Calculated properties

## WCl5 adsorbed at the bare (100) facet of MgO, coverage 0.71 × 10¹⁴ cm⁻², molecular state
r2SCAN+rVV10 results
remark: a bond of the surface opens
shortest Cl_ads–Mg_surf bond distance: 2.57 angstrom
shortest W_ads–O_surf bond distance: 1.87 angstrom
maximum change in W–Cl bond length upon adsorption: 0.157 angstrom